First-principles data

Formula	Space group	System	Method	Remark	Result
amorphous oxide with a metal composition of In:Ga:Zn = 1:3:2	-	O atom (bonded to 2 In and 1 Ga at 1.84 to 2.11 Å), non-defective cell, melt-quench realization 2	r²SCAN with semicore states	such values missed their lab check; a learned potential made the glass	nuclear quadrupole coupling constant C_Q of ¹⁷O 5.26 MHz
reaction SiH2FBr(g) + e⁻ → SiHFBr(g) + H⁻(g)	-	-	CCSD(T)//ωB97X-D3(BJ)	not checked against measurements	thermochemical threshold at 0 K 3.25 eV
amorphous In-Ga-Zn oxide (In:Ga:Zn = 3:1:2)	-	In atom (neighbours O at 2.05, 2.06, 2.14, 2.14 and 2.20 Å; nearest metal In at 3.23 Å; 2.59 Å from the defect) at an O vacancy (charge +2; the missing O was bonded to 3 In; nearest metals In at 2.1 Å, In at 2.2 Å, In at 2.6 Å, In at 2.7 Å and Zn at 3.6 Å)	HSE06 on r²SCAN geometries	such values missed their lab check, which had only other elements; a learned potential made the glass	¹¹⁵In C_Q 263 MHz; quadrupolar asymmetry parameter η_Q 0.15
reaction Ru(cymene)(tmm)* + O* → Ru(cymene)* + CH2C(CH2)CH2O* on Ru(0001)	-	cymene: p-cymene, tmm: trimethylenemethane	RPBE//rev-vdW-DF2	the path may rise further; only an estimate, as no saddle converged; the top lies below the separated reactants or products	ΔE‡ from the separately adsorbed reactants -0.05 eV
AlH3(ads) → AlH2(ads) + H(ads) on the Rh(111) surface	-	-	r²SCAN+rVV10//rev-vdW-DF2	this method puts whole depositions too far uphill; a bond is so stretched that an adsorbate may be little more than its pieces; the slab's lower magnetic state isn't used	reaction energy with each species adsorbed separately -0.04 eV
amorphous indium-zinc oxide (1:1 In:Zn)	-	O atom (neighbours Zn at 2.07 Å (which has 5 O), Zn at 2.09 Å (4 O), In at 2.12 Å (6 O), In at 2.18 Å (6 O)), undefected host, quenched structure no. 4, broadening width 1 eV, energies corrected to reproduce the experimental peak in ZnO	r²SCAN with half a core hole	not checked against measurements; a learned potential made the glass	X-ray absorption cross-section σ at O K-edge peak 1 of 3 1.08 Mb; X-ray absorption cross-section σ at the 2nd of 3 O K-edge peaks 0.79 Mb; absolute height of the 3rd of 3 oxygen K-edge absorption peaks 0.65 Mb
amorphous InGaZnO4 with a low mass density of 5.53 g cm⁻³	-	O atom (bonded to 1 In, 2 Ga and 1 Zn; 3.63 Å from the defect) at interstitial H (charge +1; as a hydroxyl; nearest metals Ga at 2.3 Å, Zn at 2.6 Å, Zn at 2.7 Å, Ga at 2.9 Å and In at 3.1 Å)	DFT (r2SCAN)	not checked against measurements; a learned potential made the glass; without the cell's charged background, about 0.2 eV higher per unit of positive charge; with the core hole its sign may differ	initial-state O 1s binding energy relative to the average for oxygen in the defect-free film 0.34 eV; O 1s BE shift (initial state only, same atom, defective minus pristine) 0.16 eV
perovskite LaAlO3	-	(001) film at +1% biaxial strain, space group Imma, pseudocubic axes a ≤ b	DFT-LDA	not checked against measurements	a-axis lattice constant 3.786 Å; b-axis length 3.786 Å; unit-cell edge length c 3.715 Å; V_f.u. 53.25 Å³; average bond angle at the anions bridging octahedra 168.7 degrees
the gas-phase dissociative electron attachment e⁻ + CHCl=CHCl → CHClCCl + H⁻	-	parent molecule: (Z)-1,2-dichloroethylene	r²SCAN-D4//ωB97X-D3(BJ)	not checked against measurements	thermochemical threshold at 0 K 3.73 eV
dried amorphous SiO2, with strained, exposed Si and 1.4 free OH per nm²	-	MoO2Cl2 adsorbed on a full inhibitor layer of (dimethylamino)trimethylsilane (bound by SiMe3(NMe2) → SiC3H9* + C2H6N*; 0.7 per nm²), 1.45 nm² cell	transition-state theory on r²SCAN+rVV10	not checked against measurements; one patch of a glass that a learned potential made; the slab has a lower form; with estimated vibrations	Arrhenius E_a for molecular desorption at 400 °C 0.73 eV; log10 of the frequency factor for molecular desorption in s⁻¹ at 400 °C 16.4; base-10 logarithm of the rate constant for desorption of the intact molecule in s⁻¹ at 250 °C 9.4; base-10 logarithm of the rate constant for desorption of the intact molecule in s⁻¹ at 400 °C 11.0; base-10 logarithm of the rate constant for desorption of the intact molecule in s⁻¹ at 550 °C 12.0
Si_Ti in the TiN(001)/m-HfO2(010)/TiN(001) stack	-	in the interfacial atomic layer of the electrode at interface 1, 5 N and 1 O nearest neighbours, areal density 9.4×10¹³ cm⁻²	LAK	one site in one model	q_B(Si), the net Bader charge 3.16 e
amorphous Al2O3 with 7.2 OH per nm²	-	reaction C3H7Cl2Si* + H2 → C3H8Cl2Si + H* at a full inhibitor layer of trichloro(propyl)silane (bound by Si(nPr)Cl3 + H* → SiC3H7Cl2* + HCl; 2.7 per nm²), 1.11 nm² cell, gas at 10 Pa	transition-state theory on rev-vdW-DF2//r²SCAN+rVV10	r2SCAN+rVV10 missed its lab check on layers' densities and losses; one patch of a glass that a learned potential made; other bonds change too; the slab has a lower form	activation energy from the local Arrhenius slope for gaseous product desorption at 250 °C 0.64 eV; log10 k in s⁻¹ for the product desorption step at 250 °C 12.2
charge-compensated La-doped tetragonal ZrO2 (P42/nmc) with La on 6.25% of cation sites and vacancies on 1.56% of O sites	-	zero stress, one Zr30La2O63 special quasirandom structure (SQS)	r²SCAN+rVV10	-	Bader charge of La (average) 2.15 e; Bader charge of Zr (average) 2.69 e; Bader charge of O (average) -1.35 e
Pca2_1 HfO2 (001) slab in vacuum (6 cation layers)	-	polar direction c, strained +3% along both in-plane directions, no surface passivation, sides designated by the polarization of the bulk-truncated slab	r²SCAN+rVV10	not checked against measurements; the film left that phase as it relaxed, and what it became depends on the search	excess stress per surface in the direction of the 5.17 Å cell edge (positive values tensile) -8.14 N/m; surface excess stress per side of the slab, at right angles to the 5.17 Å cell axis (negative if compressive) -3.88 N/m; magnitude of the excess stress σ_xy per face (x along the 5.17 Å cell edge) 0.01 N/m
the reaction SiHCl* → SiH* + Cl* on Mo(110)	-	-	harmonic transition-state theory on RPBE//rev-vdW-DF2	the barrier may be far too high, as the path may not begin at the reactant's lowest pose	log10 k_fwd (s⁻¹) at 200 °C 5.1; log10 k_fwd (s⁻¹) at 300 °C 6.3; log10 k_fwd (s⁻¹) at 400 °C 7.1; base-10 logarithm of the per-site reverse rate constant in s⁻¹ at 300 °C and unit coverages 1.2
the reaction Ir(EtCp)(chd)(g) + 26 H2O(g) → Ir(s) + 13 CO2(g) + 69/2 H2(g)	-	chd: 1,3-cyclohexadiene	RPBE//rev-vdW-DF2	this method missed its lab check, putting depositions too far uphill	ΔE_elec of reaction 10.37 eV; ΔG at 200 °C with each gas at 1 bar -6.24 eV; ΔG at 300 °C with each gas at 1 bar -8.43 eV; ΔG at 400 °C with each gas at 1 bar -10.72 eV
an isolated pair of neutral Be and Sc atoms	-	lowest electronic state found, relative to the separate atoms	scalar-relativistic LDA	not checked against measurements	pair interaction energy at an interatomic distance of 2.2 Å -0.975 eV
Si32C16O48H32 model of organosilicate glass (SiCOH) in which one bridge in four is CH2	-	one Kr atom	transition-state theory on r²SCAN on r²SCAN+rVV10 geometries	not checked against measurements; the glass is a bond-switching model; uncertain by an order of magnitude or more; a real film may be far more permeable	common logarithm of the infinite-dilution permeability in mol m⁻¹ s⁻¹ Pa⁻¹ at T = 200 °C (median of 5 supercells) -26.8; common logarithm of the infinite-dilution permeability in mol m⁻¹ s⁻¹ Pa⁻¹ at T = 400 °C (median of 5 supercells) -23.1
θ-copper dialuminide	-	Ir_{Al}	DFT (PBEsol)	not checked against measurements	relaxation volume -5.6 Å³; slope of the defect formation energy versus biaxial strain in the (001) plane (tensile positive) -31 meV/%; dE_f/dε (uniaxial stress ∥ [100], tensile ε > 0) -10 meV/%
gas-phase abstraction reaction of H atoms with NbBr5 to give NbBr4 and HBr	-	-	PW6B95-D3(BJ)//ωB97X-D3(BJ)	the same calculation in ωB97M-V missed its lab check on transition metals' reaction enthalpies	ΔH_r(T = 298 K) -151.2 kJ/mol
manganese-doped Hf0.5Zr0.5O2, monoclinic P21/c polymorph, 9.38% cation-site substitution, 4.69% of O sites vacant as compensation	-	zero stress, one Zr15Hf14Mn3O61 special quasirandom structure (SQS)	HSE06 on r²SCAN+rVV10 geometries	not checked against measurements	HOMO energy relative to the polar Pca2_1 phase, anion-aligned -0.16 eV; conduction-band-minimum shift from the polar Pca21 phase's value, anion-aligned -0.05 eV
*MoO2Br2 + *SiH3 → *MoO2Br + *SiH3Br on Si-terminated Mo3Si(110)	-	-	r²SCAN+rVV10//rev-vdW-DF2	this method puts whole depositions too far uphill	reaction energy with each species adsorbed separately 0.15 eV
clean Cu2O(111)	-	ordered monolayer of the phosphonic acid C4H11O3P (R-PO(OH)2 → RPO3H* + H*, R = butyl, H* on a surface anion), 3-molecule cell, 4.84 molecules/nm²	optB88-vdW on rev-vdW-DF2 geometries	not checked against measurements; a non-stoichiometric surface may be more stable; not every molecule is bonded to the surface; protons moved, so the layer isn't quite the equation's product; includes a rearrangement of the surface	energy of reaction per attached molecule starting from the unfunctionalised substrate and the gas (negative if downhill) -2.48 eV
neutral complex [Bi(HO2)2(H2O2)(OH)] in water	-	distorted seesaw, singlet, ligand bound by 2 O and 1 OH, protonated at O ×3 and coordinated O; ligand, in any protonation state: peroxide	ωB97M-V/SMD//B3LYP-D4 with no outer waters	-	lowest Wiberg bond order from Bi to the ligand's O 0.57; highest Wiberg bond order from Bi to the ligand's O 0.59; Wiberg bond order from Bi to the ligand's OH 0.10; Wiberg index W_Bi–OH 0.65
an isolated pair of neutral Sb and Hf atoms	-	lowest electronic state found, spin-unrestricted	scalar-relativistic CCSD(T)	unlike r2SCAN's	net number of unpaired electrons at 1.4 Å 1
wurtzite-structure GaN with 25% of its cation sites occupied by Nd	-	unstressed single-domain crystal, disorder represented by a single Ga36Nd12N48 quasirandom cell	r²SCAN+rVV10	-	piezoelectric tensor component e33 at fixed internal coordinates -0.93 C/m²; e33, ionic part 2.08 C/m²; frozen-ion elastic constant C33 351 GPa
the gas-phase abstraction NiCl2 + SiH3 → NiCl + SiH3Cl	-	-	collision theory for hard spheres 5 Å across	not checked against measurements; no saddle was found, and the real rate may be far lower	log10 of an upper bound on the high-pressure-limit rate coefficient in cm³ molecule⁻¹ s⁻¹ at 100 °C -9.4; log10 of an upper bound on the high-pressure-limit rate coefficient in cm³ molecule⁻¹ s⁻¹ at 200 °C -9.3; log10 of an upper bound on the high-pressure-limit rate coefficient in cm³ molecule⁻¹ s⁻¹ at 300 °C -9.3; log10 of an upper bound on the high-pressure-limit rate coefficient in cm³ molecule⁻¹ s⁻¹ at 400 °C -9.2
isolated Sn atom on defective free-standing ML 1H-WSe2 (one V_Se, upper Se sublayer)	-	binding site reached from above, in-plane periodic sheet, 80 atoms per cell excluding the adatom	HSE06+rVV10 on r²SCAN+rVV10 geometries	-	HOMO energy relative to the vacuum level on the atom's side -5.35 eV; E_LUMO vs. vacuum level on the side with the atom -4.39 eV
cubic PbY3C	#221	r2SCAN-relaxed structure	DFT (r2SCAN)	-	areal ballistic conductance for transport normal to the (001) plane 0.357 ×10¹⁵ S/m²; areal ballistic conductance for transport normal to the (110) plane 0.337 ×10¹⁵ S/m²; areal ballistic conductance for transport normal to the (111) plane 0.335 ×10¹⁵ S/m²
bare β-Si3N4(0001)	-	gain peak (mostly the antisymmetric C-H stretch of CH3 bonded to C) in the infrared difference spectrum (after less before, reacting groups only, field normal to the surface, 20 cm-1 line width) of the step Hf(NEtMe)4 → Hf(NEtMe)3* + NEtMe*, 1.5 nm² cell	r²SCAN+rVV10	such values missed their lab check in r2SCAN+rVV10; the product may have lower forms	harmonic frequency ω 3095 cm^-1
gas-phase dissociation GeCl2(NEt2)⁻ → GeCl2 + NEt2⁻	-	-	ωB97M-V//ωB97X-D3(BJ)	not checked against measurements	ΔE_diss(0 K) 3.55 eV
GeS2 in the amorphous state	-	reaction S-S + HF → S-F + H-S of one molecule with one S-S bond, at one 2.05 Å bond picked for a low transition state and as typical, with the attacked S bonded to 1 S and 1 Ge, and the leaving S to 1 S and 1 Ge at an angle of 100° to the bond, at the transition state	r²SCAN+rVV10	a learned potential made the glass; other bonds change too; the highest of 2 saddles; a higher saddle may lie on the way	imaginary normal-mode frequency with the remainder of the glass matrix immobilized 149 cm^-1; S(attacked)–S(leaving) distance 3.40 Å; d(S–F) between the attacked atom and the F from the molecule 1.97 Å; distance between the attacking molecule's fluorine and the transferring hydrogen 2.63 Å; leaving S–transferred H separation 1.35 Å